Simulation summary

## tetragonal sodium thioarsenate (P-42₁c, #114), +2.4% biaxial strain parallel to (100), zero out-of-plane strain
DFT (PBE) results
computed band-gap energy: 1.56 eV

## In3Te2S (I4/mmm), at 6 GPa
DFT (PBEsol) results
computed band-gap energy: 0.00 eV

## Mg2ZrO4 (Fd-3m)
DFT (PBE) results
computed band-gap energy: 4.51 eV

## orthorhombic Hf₃TiO₈ (Immm, #71), under uniaxial strain of -1.5% in the [100] direction
DFT (PBEsol) results
computed band-gap energy: 2.62 eV

## monoclinic MgMnTe₂ (Cm, #8)
HSE06 hybrid DFT results
computed band-gap energy: 2.97 eV

## trigonal Ti₂Mo₂S₃Se₅ (P3m1, #156)
PBE+D3(BJ) results
computed band-gap energy: 0.00 eV

## monoclinic SrHf₅ (P2/m, #10), under uniaxial strain of +0.75% in the [010] direction
DFT (PBEsol) results
computed band-gap energy: 0.00 eV

## HfZrS₄, ultrathin sheet, +2% equibiaxial in-plane strain
HSE06 hybrid DFT results
computed band-gap energy: 2.17 eV

## orthorhombic Na₂ZnGe (Cmcm, #63)
revPBE results
computed band-gap energy: 0.00 eV

## orthorhombic sodium niobate (Amm2, #38), under uniaxial strain of -2% in the [010] direction
HSE06@PBE results
computed band-gap energy: 3.92 eV
observed: unstrained NaNbO3 (Pbcm): band gap = 3.4 eV (photoconductivity)

## Mo₂S₃Se, ultrathin sheet, +1.5% uniaxial strain along the shortest lattice vector
HSE06@PBE results
computed band-gap energy: 2.03 eV

## orthorhombic TaNb₃C₄ (Imm2, #44), constrained to the TaNb₃N₄ lattice
revPBE results
computed band-gap energy: 0.00 eV